{"formula": "hydroxylated (101) face of α-cristobalite SiO2 with 4.9 OH nm⁻² present as single silanols", "case": "band of the Si-O stretch of O bonded to Hf and Si (mixed with the Hf-O stretch of O bonded to Hf and Si; one mode per cell) at the reacting site before the step O-HfBr3* + NH3 → O-HfBr2(NH2)* + HBr (earlier: HfBr4 binds at O-H and loses Br as HBr), lateral cell size 1.6 nm²", "xc": "GGA-PBEsol", "remark": "not checked against measurements", "integrated IR absorption intensity per cell, polarised along the surface normal [km/mol]": 370}